- amorphous TiO2 with 4.1 OH per nm², reaction Hf(NMe2)4 → Hf(NMe2)3* + NMe2* (Hf(NMe2)4 = tetrakis(dimethylamido)hafnium), 1.46 nm² cell: HSE06-D3(BJ)//r²SCAN+rVV10 (remark: not checked against measurements; one patch of a glass that a learned potential made) reaction energy (from the separated reactants to the adsorbed products) -1.67 eV
- amorphous SiO2 with 4.1 OH per nm², reaction O-H* + Hf(MeCp)2Me(OMe) → O-Hf(MeCp)2Me* + MeOH (Hf(MeCp)2Me(OMe) = methoxo(methyl)bis(methylcyclopentadienyl)hafnium) at a full inhibitor layer of butylphosphonic acid (bound by BuPO3H2 + OH* → PC4H10O3* + H2O; 3.4 per nm²), less one molecule per cell,, 1.45 nm² cell: ωB97M-V//r²SCAN+rVV10 (remark: not checked against measurements; a spectator ligand has slipped on or left its metal; one patch of a glass that a learned potential made; the separated products may be too high; the slab has a lower form) reaction energy (from the separated reactants to the separated products) 0.60 eV
- bare ruthenium(0001), reaction [C4H7O]* + Ru(chd)(CO)3 → [C4H7O]Ru(chd)(CO)2* + CO (Ru(chd)(CO)3 = tricarbonyl(1,3-cyclohexadiene)ruthenium) at a full inhibitor layer of butanal (bound by butanal → C4H7O* + ½ H2; 3.8 per nm²), 1.57 nm² cell: optB88-vdW//r²SCAN+rVV10 (remark: not checked against measurements) reaction energy (from the separated reactants to the adsorbed products) 0.99 eV, reaction energy (from the separated reactants to the separated products) 1.00 eV
- conversion of adsorbed N2H4 and adsorbed bromine into adsorbed NH2NH and adsorbed HBr on Mo(110): rev-vdW-DF2 (remark: not checked against measurements) reaction energy (each species adsorbed separately) 1.31 eV
- conversion of adsorbed CHCHCHC(CH)CHC and adsorbed oxygen into adsorbed CCHCHC(CH)CHC and adsorbed OH on Rh(111): optB88-vdW//rev-vdW-DF2 (remark: not checked against measurements) reaction energy (each species adsorbed separately) 0.18 eV
- amorphous SiBCN with 8% H (modelled as Si28B24N54C8H10), reaction Si-C + HBr → Si-Br + H-C of one molecule with one Si-C bond, at one 1.89 Å bond picked for a low transition state and as typical, with the attacked Si bonded to 2 N and 2 C, and the leaving C to 1 B and 3 Si at angles of 81°, 103° and 115° to the bond: r²SCAN on r²SCAN+rVV10 geometries (remark: the same calculation in r2SCAN+rVV10 missed its lab check on reaction energies; the glass is a bond-switching model; other bonds change too; this glass's gap and easiest reactions may be those of defects; the molecule splits at another bond first) reaction energy (from the free gas and the empty glass, negative if favourable) 0.31 eV
- *Al(N(CH3)2)3Br → *Al(N(CH3)2)2Br + *N(CH3)2 on Al3Sc(111) (Al/Sc termination): rev-vdW-DF2 (remark: this method puts whole depositions too far uphill) reaction energy (each species adsorbed separately) -0.06 eV
- H-passivated Si0.5Ge0.5(001)-2×1, except at the reaction site, pseudomorphic to Si with −2.0% in-plane strain, reaction Cl* + H* → HCl(g) (recombinative desorption) at the two atoms of one dimer (Ge-Cl and Ge-H), 2.36 nm² cell: RPBE//r²SCAN+rVV10 (remark: not checked against measurements; one random arrangement of the alloy) reaction energy (to the separated products) 1.41 eV, reaction energy (to the adsorbed products, before desorption) 1.46 eV, desorption energy of the gaseous product -0.05 eV
- loss of one O atom from adsorbed WO2F to the surface, forming WOF* and O*, on Si-terminated WSi2(112) in the tetragonal phase: RPBE//rev-vdW-DF2 (remark: this method puts whole depositions too far uphill; the surface itself rearranges) reaction energy (each species adsorbed separately) 0.13 eV
- reaction SiI3CH3* → CH3* + SiI3* on Si-terminated PtSi(011) (axes b < a < c): RPBE//rev-vdW-DF2 (remark: not checked against measurements; a pose with a barely broken bond is lower) reaction energy (each species adsorbed separately) -1.37 eV
- CHCHO* → C2H2* + O* on W(110): optB88-vdW//rev-vdW-DF2 (remark: not checked against measurements) reaction energy (each species adsorbed separately) -2.63 eV
- hydrogen loss from adsorbed CHCHCHCHCH (CHCHCHCHCH* → CHCHCHCCH* + H*) on the Ni/Si-terminated NiSi(010) slab with bulk axes b < a < c: RPBE//rev-vdW-DF2 (remark: not checked against measurements; the surface itself rearranges) reaction energy (each species adsorbed separately) 0.02 eV
- NH3* + Cl* → NH2* + HCl* step on the (110) surface of IrAl with mixed Al/Ir termination: optB88-vdW//rev-vdW-DF2 (remark: not checked against measurements) reaction energy (each species adsorbed separately) 1.09 eV
- reaction Ta(N(CH3)2)2* + H* → Ta(N(CH3)2)* + HN(CH3)2* on Al-terminated Al3Ta(110): r²SCAN+rVV10//rev-vdW-DF2 (remark: this method puts whole depositions too far uphill) reaction energy (each species adsorbed separately) 0.29 eV
- elementary step SiH4(ads) + Br(ads) → SiH3(ads) + HBr(ads) on C54-TiSi2(111) with Si termination: optB88-vdW//rev-vdW-DF2 (remark: not checked against measurements; a pose with a barely broken bond is lower) reaction energy (each species adsorbed separately) 0.82 eV
- the reaction Ta(NH)F* → Ta(HF)N* on N-terminated ε-TaN(10-11): RPBE//rev-vdW-DF2 (remark: this method puts whole depositions too far uphill) reaction energy (each species adsorbed separately) 3.20 eV
- the reaction cyclo[CH(SiI2)CHCHCHCH]* → cyclo[CH(SiI)CHCHCHCH]* + I* on Si-terminated CoSi2(111): rev-vdW-DF2 (remark: not checked against measurements) reaction energy (each species adsorbed separately) -0.38 eV
- CH2NH2* → CHNH2* + H* on Ir(111): RPBE//rev-vdW-DF2 (remark: not checked against measurements) reaction energy (each species adsorbed separately) -0.04 eV
- surface reaction Al(N(CH3)2)2(acac)(ads) → Al(N(CH3)2)(acac)(ads) + N(CH3)2(ads) on Al/Ni-terminated NiAl(110), acac: acetylacetonate: rev-vdW-DF2 (remark: this method puts whole depositions too far uphill) reaction energy (each species adsorbed separately) -0.13 eV
- Cu2O(100) model of the Cu native oxide, with 5.6 bridging OH sites per nm², reaction OH* + BuSH → SBu* + H2O (BuSH = butanethiol), 1.43 nm² cell: rev-vdW-DF2//r²SCAN+rVV10 (remark: not checked against measurements) reaction energy (from the separated reactants to the separated products) -1.16 eV
- reaction Ir(CH2CHCH)(CO)3* → Ir(CO)3* + CH2CHCH* on Si-terminated IrSi(011) (axes b < a < c): RPBE//rev-vdW-DF2 (remark: this method puts whole depositions too far uphill) reaction energy (each species adsorbed separately) -1.28 eV
- a-Ta2O5 (4.7 OH/nm²), reaction Hf(NMe2)4 → HfC8H24N4(H2)* (in which the surface's O-H bond parts, with what it took from the surface in brackets; Hf(NMe2)4 = tetrakis(dimethylamido)hafnium) at a full inhibitor layer of trimethoxy(propyl)silane (bound by Si(nPr)(OMe)3 + H* → SiC5H13O2* + CH4O; 1.6 per nm²), 1.27 nm² cell: rev-vdW-DF2//r²SCAN+rVV10 (remark: not checked against measurements; one patch of a glass that a learned potential made; the slab has a lower form) reaction energy (from the separated reactants to the adsorbed products) -0.69 eV
- splitting of CH2NCH* into CH2* + HCN* on the mixed hafnium/nitrogen-terminated HfN(100) surface: optB88-vdW//rev-vdW-DF2 (remark: not checked against measurements; the program warned about an electronic state) reaction energy (each species adsorbed separately) -0.22 eV
- reaction BC* → B* + C* on Al-terminated γ-TiAl(110): rev-vdW-DF2 (remark: not checked against measurements) reaction energy (each species adsorbed separately) 0.54 eV
- the reaction CN* → C* + N* on Si-terminated hexagonal MoSi2(10-11): rev-vdW-DF2 (remark: not checked against measurements; the surface itself rearranges) reaction energy (each species adsorbed separately) 0.01 eV
- bare copper(111), reaction SiMe2(C2H4CF3)(NMe2) → SiMe2(C2H4CF3)* + NMe2* (SiMe2(C2H4CF3)(NMe2) = (dimethylamino)dimethyl(3,3,3-trifluoropropyl)silane), 0.88 nm² cell: RPBE//r²SCAN+rVV10 (remark: not checked against measurements) reaction energy (from the separated reactants to the adsorbed products) 1.96 eV
- elementary step NH2(ads) + O(ads) → NH(ads) + OH(ads) on the Si-terminated (111) surface of NiSi2: RPBE//rev-vdW-DF2 (remark: not checked against measurements) reaction energy (each species adsorbed separately) 0.26 eV
- a-HfO2 (6.7 OH/nm²), reaction [C2H3O2]* + Hf(MeCp)2Me2 → Me* + [C2H3O2]Hf(MeCp)2Me* (Hf(MeCp)2Me2 = dimethylbis(methylcyclopentadienyl)hafnium) at a full inhibitor layer of acetic acid (bound by AcOH + OH* → C2H3O2* + H2O; 6.7 per nm²), 1.19 nm² cell: HSE06-D3(BJ)//r²SCAN+rVV10 (remark: not checked against measurements; one patch of a glass that a learned potential made; other bonds change too) reaction energy (from the separated reactants to the adsorbed products) 0.88 eV
- dissociation of SiCl4* into SiCl3* and Cl* on the Si-terminated HfSi(210) surface (lattice parameters b < c < a): rev-vdW-DF2 (remark: not checked against measurements) reaction energy (each species adsorbed separately) -2.24 eV
- CH3N(C)CH2C(CH2)O* → CH3N(C)CH2C(CH)O* + H* on Ni(111): RPBE//rev-vdW-DF2 (remark: not checked against measurements) reaction energy (each species adsorbed separately) 0.12 eV
- TiNF2* dissociation into TiF2* and N* on the N/Ti-terminated TiN(100) surface: optB88-vdW//rev-vdW-DF2 (remark: this method puts whole depositions too far uphill) reaction energy (each species adsorbed separately) 2.60 eV
- reaction CNH* → NH* + C* on Si-terminated TiSi(210) (axes b < c < a): rev-vdW-DF2 (remark: not checked against measurements; the surface itself rearranges) reaction energy (each species adsorbed separately) -0.50 eV